compound  case  functional  remark  removal energy (at the easiest site found, with any ligands taken from the surface) [eV]
Ge(100)-(2×1) with one OH and one H on each dimer, all OH on the same side of the dimer row, after replacing 0.8 OH per nm² by F  removal of one surface atom as GeF(g), 1.28 nm² cell  HSE06//r2SCAN+rVV10  not checked against measurements; an upper bound  4.76
rearranged a-Si3N4 with F and NH, loaded with 0.9 adsorbed HF per nm²  removal of one surface atom as SiF4(g), 1.16 nm² cell  r2SCAN+rVV10  not checked against measurements; a rebuilt layer, which a real surface needn't reach; an upper bound; one patch of a glass that a learned potential made  6.96